clean W(110) surface, reaction WCl5 → WCl4* + Cl* at a full inhibitor layer of aniline (bound by aniline → C6H6N* + ½ H2; 2.7 per nm²), less one molecule per cell,, in-plane cell area 1.48 nm², pressure of the gas 10 Pa / transition-state theory on r2SCAN+rVV10 (remark: not checked against measurements; an upper limit; with estimated vibrations) / log10 of the reaction probability at 400 °C 0.0
a-Si2N2O (NH2: 1.7 nm⁻², OH: 3.4 nm⁻², NH: 3.4 nm⁻²), reaction N-H* + MoCl5 → N-MoCl4* + HCl, in-plane cell area 1.18 nm², pressure of the gas 10 Pa / transition-state theory on r2SCAN+rVV10 (remark: this method missed its lab check on sticking probabilities; its edge-sharing tetrahedra may be unusually reactive; one patch of a glass that a learned potential made; the slab has a lower form; with estimated vibrations) / log10 of the reaction probability at 250 °C -0.7